Ce5Si3 (I4/mcm): theory against experiment

Band gap: experiment: 0 eV (Cr5B3 type, a metal, no gap) | calculated: DFT (r2SCAN) 0.00 eV
Lattice constant a: experiment: 7.89 Å | calculated: DFT-PBEsol 7.636 Å
Density: experiment: 6.079 g/cm³ (X-ray) | calculated: DFT (r2SCAN) 6.52 g/cm³
Lattice constant c: experiment: 13.77 Å | calculated: DFT-PBEsol 12.57 Å